DFT results

Q: What does DFT (PBEsol) give for HfSi₂O₆ in C222, orthorhombic?
A: The volume is 17 Å³/atom.

Task: estimate the DFT (PBEsol) result for GeBiSbSe₄ in I4̄m2, tetragonal.
Answer: volume 26 Å³/atom

Task: estimate the rev-vdW-DF2 result for calomel (HgCl) (in the HgBr lattice).
Answer: calculated band gap 2.5 eV
Measurements on unstrained HgCl (I4/mmm) find a band gap of 3.5 eV.

Task: estimate the AM05 result for Cr₂CN in R3̄m, rhombohedral (↑↓↑↓ spin stacking of (112̄0) planes) (remark: doubtful: it includes the strain energy of another functional's geometry).
Answer: energy relative to the ferromagnetic start 34.07 meV per Cr atom